First-principles data

When triclinic In2O5P in P-1 is calculated with phonons at Γ and the response to a field (r2SCAN+rVV10), the static permittivity, as AMSET was given it is 11.8 and the polar phonon's effective energy is 50 meV.
We ran HSE06 on trigonal AgAs2LaZn in P3m1 and found that its formation energy is -0.83 eV per atom.
When Ta7Cr in R-3m is calculated with r2SCAN, the volume is 17.5 Å³ per atom.
We ran r2SCAN on the cubic mercury telluride(110) surface in F-43m and found that its surface energy is 0.15 J/m².
We ran r2SCAN on rhombohedral La6O12Os in R-3 and found that its bulk modulus is 129 GPa.
When Al2GeO4 in Ama2 is calculated with r2SCAN, the volume is 13.8 Å³ per atom.
When Hf6CoSb2 in P-62m is calculated with r2SCAN, the magnetic moment is 0.00 μB per atom.
When the tetragonal AgCuGaInTe4(110) surface in I-4 is calculated with r2SCAN, the surface energy is 0.32 J/m².
When IrSb2 in P21/c is calculated with HSE06, the lattice thermal conductivity in its best direction at 300 K by the Boltzmann equation in HSE06 is 23.71 W/(m K).
We ran r2SCAN with the gap of HSE06, with independent particles on BaCoO2 in P3121 and found that its film's extinction coefficient k at 365 nm is 0.30 and its film's refractive index n at 365 nm is 2.33.
We ran r2SCAN on the orthorhombic N4YZr3(201) surface in Cmmm and found that its surface energy is 1.46 J/m².
When langasite-type CTAS is calculated with HSE06, the computed least direct gap is 6.55 eV, the computed band gap with spin-orbit coupling is 6.42 eV, the density is 4.01 g/cm³ and the energy above competing phases is 1 meV/atom. Measurements on it find a density of 4.04 g/cm³ (langasite type, single crystal, 298 K).